First-principles data

compound & symmetry & case & theory & remark & ΔEf [eV] \\
\hline
Mg6AuAg intermetallic & P4/mmm & neutral V_Au, 32-atom simulation cell, with respect to the elemental phases & DFT (PBEsol) & - & 2.12 \\
HfSn2SiO8 & Cmm2 & neutral V_O (site 1 of 4), 24-atom simulation cell, with respect to the elemental phases & MACE-MPA-0+D3(BJ) (machine-learned potential) & - & 4.93 \\
Sc2O2S & P63/mmc & neutral Sc vacancy, 30-atom cell, from the pure elements & DFT (PBEsol) & - & 10.87 \\
rhombohedral Sb2Se3 & - & neutral V_Sb, antimony-rich, 35 atoms/cell & PBE+D3(BJ) & - & 1.87 \\
Li3Pb intermetallic & Fm-3m & neutral V_Li (next to 4 Li and 4 Pb), lead-rich, 32 atoms/cell & LAK & doubtful: it includes the strain energy of another functional's geometry & 0.56 \\
cotunnite-type CaF2 & - & neutral O_i, calcium-rich, 24 atoms/cell & DFT (PBE) & doubtful: it includes the strain energy of another functional's geometry & 3.42 \\
ordered Ge0.625Si0.375 & Cm & neutral Ge_Si (site 1 of 6), germanium-rich, 32 atoms/cell & DFT (PBE) & - & 0.11 \\
HfZrWMo3 & R3m & neutral Mo-on-Hf antisite, 24-atom cell, from the pure elements & DFT (r2SCAN) & doubtful: it includes the strain energy of another functional's geometry & 1.62 \\
tin oxide (SnO) & - & neutral V_O in a sheet, oxygen-rich, 36 atoms/cell & PBE+D3 & - & 3.82 \\
NbMoS2Se2 & P3m1 & neutral S_Mo, 24-atom simulation cell, with respect to the elemental phases & PET-OMat-S (machine-learned potential) & doubtful: it includes the strain energy of another functional's geometry & 5.59 \\
Sb4SSe2Te3 & - & neutral Sb vacancy (next to 2 S, 3 Se and 1 Te) in a sheet, 20-atom cell, from the pure elements & DFT (PBEsol) & doubtful & 1.91 \\
hafnium niobium nitride (Hf3NbN4) & Pm-3m & neutral Hf_Nb, 32-atom simulation cell, with respect to the elemental phases & WC & doubtful: it includes the strain energy of another functional's geometry & -1.68 \\